Calculated properties

DFT (r2SCAN) predicts that AuSc2 in Pnma, orthorhombic has an unscreened Drude plasma energy of 2.01 eV, a smallest principal Drude plasma energy ħω_p of 1.57 eV, a LSPR quality factor −ε′/ε″ (λ = 633 nm) of 0.08, an αs (opaque sample) of 49 %, a visible light transmission (VLT) through a 10 nm film of 33 % and an interband ε2 averaged over 800–2500 nm of 26.
DFT (r2SCAN) gives Zn3Ba2As2O2 in I4/mmm, tetragonal a DOS effective mass md* of the conduction band of 0.35 m_e, a conduction band effective density of states Nc at 300 K of 5.3e+18 cm⁻³, a ΔE to next CB of 0.04 eV, a hole effective mass mh* of 0.44 m_e, a hole density-of-states effective mass of 1.4 m_e and a VB effective density of states at 300 K of 4e+19 cm⁻³.
r2SCAN shifted to the HSE06 gap gives NaBi3O10As2 in P1, triclinic a refractive index at 589 nm in a direction 57° from the b axis of 2.04, a nc(589 nm) of 2.08 and a n (λ = 589 nm, E at 33° to a) of 2.12.
r2SCAN shifted to the HSE06 gap gives MgCu2S2 in P-3m1, trigonal a calculated E_onset − Eg of 0.12 eV, a threshold energy for direct absorption of 10 per micrometer of 3.23 eV, a direct absorption coefficient at 589 nm of 0.00 per μm and a η_max of an ideal 0.5 μm thick solar cell (direct transitions only) of 15.7 %.
DFT (r2SCAN) predicts that La2PtCuGe4 in Amm2 has a cell volume per atom of 20.7 Å^3/atom.
DFT (r2SCAN) gives Ru2GaBa5O11 in Pnma, orthorhombic a formation energy from the elements of -2.37 eV per atom.
DFT (r2SCAN) gives CuYSb2 in P4/nmm, tetragonal a N(EF) of 0.30 per eV per atom.
DFT (r2SCAN) gives U2ScB6C3 in P6/mmm an Im ε_inter at ħω = 0.5 eV of 48, an Im ε_inter at ħω = 0.75 eV of 40, an Im ε_inter at ħω = 1 eV of 30, an Im ε_inter at ħω = 1.25 eV of 29, an Im ε_inter at ħω = 1.5 eV of 22 and an Im ε_inter at ħω = 2 eV of 16.
DFT (r2SCAN) predicts that Rh2Te in Pnma, orthorhombic has an avg. Bader vol. (Rh) of 16.4 Å^3 and an avg. Bader vol. (Te) of 17.7 Å^3.
DFT (r2SCAN) predicts that NiSc2As2 in P6_3/mmc, hexagonal has an Im ε_inter at ħω = 3 eV of 12 and an Im ε_inter at ħω = 5 eV of 9.2.
DFT (r2SCAN) gives AlAcIO6 in P312, trigonal an Im ε_inter at ħω = 0.5 eV of 0.00, an Im ε_inter at ħω = 0.75 eV of 0.00, an Im ε_inter at ħω = 1 eV of 0.00, an Im ε_inter at ħω = 1.25 eV of 0.00, an Im ε_inter at ħω = 1.5 eV of 0.00 and an Im ε_inter at ħω = 2 eV of 0.00.
DFT (r2SCAN) predicts that Zn3Ni4Ta in P4/mmm, tetragonal has a reflectance (λ = 450 nm) of 47 %, a reflectance (λ = 550 nm) of 57 %, a reflectance (λ = 633 nm) of 61 % and a reflectance (λ = 650 nm) of 62 %.
r2SCAN+rVV10 gives Na2AgInI6 in R3 an Ag-site Vzz of 13.4 ×10²¹ V/m², an electric field gradient asymmetry η at the silver nucleus of 0.00, an In-site Vzz of 0.96 ×10²¹ V/m², an electric field gradient asymmetry η at the indium nucleus of 0.00, an In NQCC (absolute value) of 18.0 MHz and a maximum indium nuclear quadrupole resonance (NQR) frequency of 3.00 MHz.
r2SCAN+rVV10 predicts that ZnIn4P4S in R3m has an E(VB) − E(VB−1) of 0.00 eV.
r2SCAN+rVV10 predicts that AgSbCl4 in C2/c, monoclinic has an electron effective mass of 1.30 m_e.
r2SCAN+rVV10 shifted to the HSE06 gap predicts that La2NTe in Cccm has a long-wavelength index of refraction of 3.23, a high-frequency dielectric constant of 10.5, a 589 nm refractive index of 3.11, a Δn(λ → ∞) of 0.019, a Δn at 589 nm of 0.069 and a threshold energy for direct absorption of 1 per micrometer of 0.70 eV.